Simulation summary

Task: estimate the PBEsol result for K8AgAuBr6 in Immm.
Answer: formation energy -1.36 eV/atom

Q: What does r²SCAN+rVV10 give for LaAu4Pb3 in P4/mmm (remark: doubtful)?
A: The density of states within about 0.2 eV of the Fermi level is 0.358 states/eV per atom.

Task: estimate the HSE06 result for sodium manganese dioxide in P-1 (constrained to the AgMnO2 lattice).
Answer: calculated band gap 1.18 eV

Task: estimate the HSE06 result for Hf3RhFe2Al3 in P-62m.
Answer: volume 15.8 Å³/atom

Task: estimate the HSE06 result for Sc2GeTe4 in C2/m.
Answer: volume 29.9 Å³/atom

Task: estimate the r²SCAN+rVV10 result for carbon disulphide in P42/mnm (remark: doubtful).
Answer: electron effective mass 1.13 m_e

Q: What does HSE06 give for CaCdNb4O12 in C2/m?
A: The volume is 13.0 Å³/atom.

Task: estimate the PET-OMat-S (machine-learned potential) result for HfTiMoPd in P4mm (ε_biax = +3.6% in the (001) plane).
Answer: volume 17.8 Å³/atom